First-principles data

gaseous CrH2, name: chromium dihydride; ωB97M-V//ωB97X-D3(BJ); Cr 3d weight in the excess-electron MO of the relaxed anion 60 %; Cr 4s weight in the excess-electron MO of the relaxed anion 39 %; RMS radius of the excess-electron orbital in the relaxed anion 1.6 angstrom